DFT results

Q: What does r2SCAN+rVV10 give for wurtzite Ga$_{0.75}$Sc$_{0.25}$N with 8.33% La on the cation sublattice (no applied stress, one SQS realization with cell contents Ga$_{32}$Sc$_{12}$La$_{4}$N$_{48}$) (remark: not checked against measurements)?
A: The static permittivity perpendicular to c (at fixed strain) is 11.98 and the static permittivity along c (at fixed strain) is 15.19.